At the DFT-r2SCAN level, Ge$_{2}$Si (P$\bar{3}$m1) shows a net moment of 0.00 μB per atom. At the r²SCAN+rVV10 level, NiTi2Te5 (P63/mmc) (remark: the magnetic order is undecided) shows a net moment of 0.00 μB per atom. At the DFT-r2SCAN level, Sn$_{4}$Ni$_{4}$Fe (P6$_{3}$/mmc) shows a net moment of 0.00 μB per atom. According to DFT-HSE06, Na2Cu3O4 (C2/m) has a net moment of 0.00 μB per atom. According to r²SCAN+rVV10, SnHf$_{2}$O$_{6}$ (Pbcn) has a net moment of 0.00 μB per atom. According to DFT-r2SCAN, GaIr$_{2}$Ni$_{6}$Mn$_{3}$Sc$_{6}$ (P$\bar{3}$m1) (remark: the magnetic order is undecided) has a net moment of 0.00 μB per atom. At the HSEsol level, LiLaSe₂ (R-3m) shows a net moment of 0.00 μB per atom. According to r²SCANh, Bi$_{2}$Fe$_{2}$O$_{7}$H$_{2}$ (Cc) has a net moment of 0.00 μB per atom. At the DFT-r2SCAN level, KAu$_3$GeS$_4$ (Pbca) shows a net moment of 0.00 μB per atom. At the r²SCAN+rVV10 level, Bi$_{3}$Ag (P3m1) shows a net moment of 0.00 μB per atom. According to r²SCAN+U, HfMnLaO$_{5}$ (Cc) has a net moment of 0.50 μB per atom. At the r²SCAN+rVV10 level, Cr$_{2}$SiBi (C2/m) shows a net moment of 0.00 μB per atom. According to DFT-r2SCAN, MoInN$_{2}$ (P$\bar{3}$m1) has a net moment of 0.00 μB per atom. At the r²SCAN+U level, gamma-Ni$_{2}$SiO$_{4}$ shows a net moment of 0.00 μB per atom. According to r²SCAN+rVV10, Ti4Te5 (P-1) (remark: the magnetic order is undecided) has a net moment of 0.44 μB per atom. At the r²SCAN+U level, OsFe$_{5}$SrO$_{11}$ (P6$_{3}$mc) shows a net moment of 0.67 μB per atom. At the DFT-r2SCAN level, TiLi$_{6}$Si (P4/nmm) shows a net moment of 0.00 μB per atom. At the r²SCAN+rVV10 level, Cu3CdAs4 (I-42m) shows a net moment of 0.00 μB per atom. At the DFT-r2SCAN level, CrThSiN (P4/nmm) (remark: the magnetic order is undecided) shows a net moment of 0.75 μB per atom. At the DFT-r2SCAN level, AgScMoO5 (C2/m) shows a net moment of 0.00 μB per atom. According to r²SCAN+U, FeMnLiO$_{3}$ (Cm) has a net moment of 0.00 μB per atom. According to DFT-HSE06, Mn$_{3}$Ba$_{3}$O$_{7}$ (Cc) has a net moment of 0.00 μB per atom. At the DFT-HSE06 level, Sc3VO6 (R-3) shows a net moment of 0.20 μB per atom. At the DFT-r2SCAN level, Os$_{4}$Ba$_{3}$O$_{12}$ (Im$\bar{3}$m) shows a net moment of 0.00 μB per atom. At the DFT-r2SCAN level, Al$_{2}$FeMg (Cmcm) shows a net moment of 0.00 μB per atom. According to r²SCAN+U, Nb$_{2}$Mn$_{3}$O$_{10}$ (P4$_{2}$/mnm) has a net moment of 0.73 μB per atom. At the DFT-r2SCAN level, Ga$_{3}$CrV$_{5}$N$_{3}$ (P3m1) shows a net moment of 0.00 μB per atom. At the r²SCAN+rVV10 level, Sr$_{5}$P$_{2}$O$_{2}$ (Pbam) shows a net moment of 0.00 μB per atom. According to DFT-r2SCAN, NaLi6Ni2N3 (P-3m1) has a net moment of 0.00 μB per atom. At the DFT-r2SCAN level, Re3Tc3MnB3 (P63mc) shows a net moment of 0.00 μB per atom. At the DFT-r2SCAN level, Sr$_{3}$N$_{2}$ (R$\bar{3}$c) shows a net moment of 0.00 μB per atom. At the DFT-r2SCAN level, Cs$_{2}$CI (I$\bar{4}$2d) shows a net moment of 0.00 μB per atom.